Task: estimate the r²SCAN result for Ba3Al2TiO8 (space group Cm, #8) (-1% (001) biaxial strain).
Answer: calculated band gap 2.7 eV

Q: What does r²SCAN give for kesterite copper zinc silicon selenide?
A: The calculated band gap is 1.1 eV.
In the lab, Cu2ZnSiSe4 (wurtz-stannite, Pmn21) shows a band gap of 2.2 eV (300 K, indirect).